DFT results

| formula | method | result |
|---|---|---|
| HfZrO4 (001) [P-1] [baddeleyite (001)]/Bi4Ge3O12 (100) [I-43d] interface | r2SCAN+rVV10 with HSE06 band edges | barrier height for holes going from HfZrO4 to Bi4Ge3O12 -0.65 eV |
| HfSe2 (0001) [P-3m1]/MgF2 (110) [P42/mnm] interface | r2SCAN+rVV10 with HSE06 band edges | barrier height for holes going from HfSe2 to MgF2 5.53 eV; barrier height for electrons going from MgF2 to HfSe2 -3.11 eV |
| F-43m ScPdSb(110) on I4/mmm RbAgO(101) | r2SCAN+rVV10 with HSE06 band edges | barrier height for holes going from ScPdSb to RbAgO 2.39 eV; barrier height for electrons going from RbAgO to ScPdSb -0.09 eV |
| Rb2Se (111) [Fm-3m]/Ba3SiO5 (110) [I4/mcm] interface | r2SCAN+rVV10 with HSE06 band edges | barrier height for holes going from Rb2Se to Ba3SiO5 0.37 eV; barrier height for electrons going from Ba3SiO5 to Rb2Se -1.94 eV |
| Ge (110) [Fd-3m]/AlP (110) [F-43m] interface | r2SCAN+rVV10 with HSE06 band edges | barrier height for holes going from Ge to AlP 1.96 eV; barrier height for electrons going from AlP to Ge 0.36 eV |
| F-43m BP(110) on P63/mmc BaAgSb(10-10) | r2SCAN+rVV10 with HSE06 band edges | barrier height for holes going from BP to BaAgSb -1.52 eV; barrier height for electrons going from BaAgSb to BP 0.07 eV |
| AlF3 (10-14) [R-3c]/AlP (110) [F-43m] interface | r2SCAN+rVV10 with HSE06 band edges | barrier height for holes going from AlF3 to AlP -6.65 eV; barrier height for electrons going from AlP to AlF3 1.83 eV |
| Al2O3 (100) [C2/m]/MgSiAs2 (100) [I-42d] interface | r2SCAN+rVV10 with HSE06 band edges | barrier height for holes going from Al2O3 to MgSiAs2 -4.21 eV; barrier height for electrons going from MgSiAs2 to Al2O3 0.67 eV |